DFT results

- magnesium titanium iridium boride Mg2TiIr5B2 (space group P4/mbm), Pt-for-Ir substitution (PtIr) (4-fold site), 1 of 20 replaced: r2SCAN+SOC electronic density of states near the Fermi level (within about 0.4 eV) 0.197 states/eV per atom
- Pt2Co2SiGe (space group P4mm), Ga-for-Si substitution (GaSi), 1 of 4 replaced: rev-vdW-DF2 electronic density of states near the Fermi level (within about 0.4 eV) 0.952 states/eV per atom, spin polarization near the Fermi level -37.94 %, net spin magnetisation per cell 4.568 Bohr magnetons, largest single-site spin moment (m_max) 0.920 Bohr magnetons
- Mg4Rh3Ni intermetallic (space group R-3m): r2SCAN+rVV10 electronic density of states near the Fermi level (within about 0.4 eV) 0.509 states/eV per atom
- Ti2W3N5 (space group P-6m2), O substituting for N (site 2 of 3), 1 in 20: MS-PBEl electronic density of states near the Fermi level (within about 0.4 eV) 0.328 states/eV per atom
- Ti6BP2 (space group P-62m), neutral Ti vacancy (12-fold site), 27-atom cell: TM electronic density of states near the Fermi level (within about 0.4 eV) 0.659 states/eV per atom
- TiCu2Al intermetallic (space group Fm-3m), Nb-for-Ti substitution (NbTi), 1 of 8 replaced: N12 electronic density of states near the Fermi level (within about 0.4 eV) 0.531 states/eV per atom
- MgLaAgIn intermetallic (space group F-43m): HSE electronic density of states near the Fermi level (within about 0.4 eV) 0.348 states/eV per atom
- ScHf2Pt2 (space group P4/mbm), Mg substituting for Sc, 1 in 6: r2SCAN+SOC electronic density of states near the Fermi level (within about 0.4 eV) 0.778 states/eV per atom
- cubic TiAl3, Pb-for-Ti substitution (PbTi), 1 of 8 replaced: HSE electronic density of states near the Fermi level (within about 0.4 eV) 0.442 states/eV per atom
- strontium nitride SrN (space group C2/m): HSE electronic density of states near the Fermi level (within about 0.4 eV) 0.344 states/eV per atom
- Fe7PtNi6 intermetallic (space group P4/mmm): TASK electronic density of states near the Fermi level (within about 0.4 eV) 0.627 states/eV per atom, spin polarization near the Fermi level -56.72 %, largest single-site spin moment (m_max) 3.102 Bohr magnetons
- VPt6Pd (space group P4/mmm), neutral Pt vacancy (next to 2 Pd, 8 Pt and 2 V), 32-atom cell: GGA-PBEsol electronic density of states near the Fermi level (within about 0.4 eV) 1.015 states/eV per atom
- NbMo3S2Se6 (space group P-6m2), Te-for-Se substitution (TeSe) (site 3 of 3), 1 of 18 replaced: r²SCAN electronic density of states near the Fermi level (within about 0.4 eV) 0.191 states/eV per atom
- tantalum nitride TaN (space group P-62m), Cr-for-Ta substitution (CrTa) (6-fold site), x_Cr = 11.1%: GGA-PBEsol (remark: doubtful: this method may have relaxed the cell to another structure than the given one) electronic density of states near the Fermi level (within about 0.4 eV) 0.256 states/eV per atom, spin polarization near the Fermi level 52.85 %, net spin magnetisation per cell 1.413 Bohr magnetons, largest single-site spin moment (m_max) 1.421 Bohr magnetons
- Ni6AuZn5 intermetallic (space group P2/m), neutral Zn-site vacancy (VZn) (next to 2 Au, 8 Ni and 2 Zn), 24 atoms per supercell: HSE electronic density of states near the Fermi level (within about 0.4 eV) 0.300 states/eV per atom
- titanium vanadium sulfide Ti3VS8 (space group Immm): r²SCAN electronic density of states near the Fermi level (within about 0.4 eV) 0.337 states/eV per atom, spin polarization near the Fermi level 71.61 %, largest single-site spin moment (m_max) 1.181 Bohr magnetons
- Ti2Ir2Co2GaAl (space group P-4m2), neutral Al antisite on the Ga site (AlGa), 32 atoms per supercell: GGA-PBEsol electronic density of states near the Fermi level (within about 0.4 eV) 0.521 states/eV per atom, spin polarization near the Fermi level 37.71 %, net spin magnetisation per cell 7.974 Bohr magnetons, largest single-site spin moment (m_max) 0.930 Bohr magnetons
- titanium manganese telluride Ti2MnTe6, neutral Te-site vacancy (VTe) (next to 1 Mn and 2 Ti) in a sheet, 27 atoms per supercell: HSE electronic density of states near the Fermi level (within about 0.4 eV) 0.272 states/eV per atom, spin polarization near the Fermi level 27.95 %, net spin magnetisation per cell 10.8 Bohr magnetons, largest single-site spin moment (m_max) 3.945 Bohr magnetons
- Sn2Si5 (space group P1), Al substituting for Si (site 10 of 10), 1 in 20: GGA-PBEsol electronic density of states near the Fermi level (within about 0.4 eV) 0.127 states/eV per atom
- tantalum selenide Ta2Se (space group P4/nmm), Re-for-Ta substitution (ReTa) (14-fold site), 1 of 16 replaced: rVV10 electronic density of states near the Fermi level (within about 0.4 eV) 0.649 states/eV per atom
- Pt3AgCu2Al2 intermetallic (space group Pmmm), neutral Al antisite on the Cu site (AlCu), 32 atoms per supercell: BEEF-vdW electronic density of states near the Fermi level (within about 0.4 eV) 0.281 states/eV per atom
- MgTiZn2 (space group P4/mmm): GGA-PBEsol electronic density of states near the Fermi level (within about 0.4 eV) 0.572 states/eV per atom
- Li8Pb3 (space group C2/m): HISS electronic density of states near the Fermi level (within about 0.4 eV) 0.189 states/eV per atom
- scandium gallium oxide Sc9Ga3O2 (space group P-3m1), Pb-for-Ga substitution (PbGa) (site 2 of 2), 1 of 6 replaced: HSE03 electronic density of states near the Fermi level (within about 0.4 eV) 0.783 states/eV per atom